DFT results

## LaPd3In2 (P63/mmc)
r²SCAN+SOC results
remark: doubtful: it includes the strain energy of another functional's geometry
formation energy: -0.76 eV/atom

## Cu6Ba3Si2Ge (C2/m, No. 12)
r2SCAN results
formation energy: -0.29 eV/atom

## RuZr4 (R-3m, No. 166)
PBEsol results
formation energy: -0.24 eV/atom

## Ba5Sb2O2 (C2/m, No. 12)
r2SCAN results
formation energy: -1.94 eV/atom

## GaIn4P4Sb (Imm2, No. 44)
r²SCAN+SOC results
remark: doubtful: it includes the strain energy of another functional's geometry
formation energy: -0.32 eV/atom

## TaSi2C3 (Cmc21, No. 36)
r²SCAN+rVV10 results
formation energy: -0.07 eV/atom

## GaAuSc (P63/mmc, No. 194)
HSE06 results
remark: doubtful: it includes the strain energy of another functional's geometry
formation energy: -0.80 eV/atom

## AlCu5Co2 (R-3m, No. 166)
PBEsol results
formation energy: 0.08 eV/atom

## Y4InSe3 (I4/mmm)
PET-OMat-S (machine-learned potential) results
formation energy: -1.45 eV/atom

## CuNi4 (I4/m, No. 87)
BEEF-vdW results
remark: doubtful: it includes the strain energy of another functional's geometry
formation energy: 0.05 eV/atom

## Cd3Mg2STe4 (Imm2, No. 44)
HSE06 results
formation energy: -0.81 eV/atom

## FeGa2Al6 (P-62m)
MS-B86bl results
remark: doubtful: it includes the strain energy of another functional's geometry
formation energy: -0.12 eV/atom